{"formula": "C7H12O4", "sg": "C2, No. 5", "xc": "r²SCAN+rVV10", "mean Bader basin volume (C) [Å³]": 7.3, "mean Bader basin volume (H) [Å³]": 5.7, "mean Bader basin volume (O) [Å³]": 15.4}
{"formula": "Y8Cu7MgO20", "sg": "P1, No. 1", "xc": "r²SCAN+U", "mean Bader basin volume (Y) [Å³]": 12.5, "mean Bader basin volume (Cu) [Å³]": 11.4, "mean Bader basin volume (Mg) [Å³]": 5.0, "mean Bader basin volume (O) [Å³]": 14.3}